CaB₂C₆ (Fmm2); r²SCAN, quasi-harmonic to first order; thermodynamic Gruneisen parameter γth at T = 300 K from the r2SCAN meta-GGA: 0.74; constant-volume thermal pressure coefficient at 300 K from the r2SCAN functional: 1.18 MPa/K
KNa2ScI6 (R3); r²SCAN+rVV10; net magnetic moment μ: 0.00 μB/atom
CoPS (Pbca); r2SCAN; calculated band gap: 1.22 eV [measured: CoPS (pyrite-type derivative, tetragonal): band gap = 0.4 eV (298 K)]
(102) ErCoB surface (Pnma), no spin; r2SCAN; surface formation energy: 1.65 J/m²
Cr₃MnAl₂ (P4mm); r2SCAN; net magnetic moment μ: 0.11 μB/atom
Na₃Sr₃GaAs₄ (P6₃mc); r2SCAN; E_form: -1.01 eV atom⁻¹
Dy₃AsS₂ (Immm); r2SCAN; B0: 96 GPa
KMgBr₃ (Pnma); r2SCAN; crystal density: 3.51 g/cm^3; ΔE vs. competing phases: -8 meV per atom; atomization energy per atom: 3.15 eV atom⁻¹
KCuMg₃V₃O₁₂ (C2/c); r²SCAN+U; net magnetic moment μ: 0.00 μB/atom
MgMnAl (Imma); r2SCAN; calculated band gap: 0.00 eV
YCu₂O₄ (C2/c); spin-polarised G0W0@HSE06 (with r²SCAN+U's spin-orbit coupling added); conduction band edge spin splitting (HSE06+G0W0 with SOC): 0.00 eV; QP band gap Eg (G0W0/HSE06, with SOC): 2.29 eV; E(lowest empty d) − E_CBM (G₀W₀/HSE06 + SOC): 0.00 eV
HgSbP (C2), (010) surface; r²SCAN+rVV10 (remark: perhaps lowered by a distortion); surface formation energy: 0.55 J/m²